Calculated properties

Q: What does r2SCAN on r2SCAN+rVV10 geometries give for a Cl atom (bonded to Si; one of 3 alike) of intact adsorbed Si2Cl6 on clean m-HfO₂(1̄11) (coverage 0.76 × 10¹⁴ cm⁻²) (remark: at best metastable, as a reacted form is lower)?
A: The Bader charge on Cl in the ground state is -0.72 e, the final-state Bader charge of Cl, including the core-hole charge is 0.03 e, the Bader electron gain ΔN of the adsorbate in response to core ionization (overestimates the transferred charge) is 0.16 and the full span of initial-state Cl 2p3/2 XPS shifts within the set of like atoms (highest − lowest) is 0.25 eV.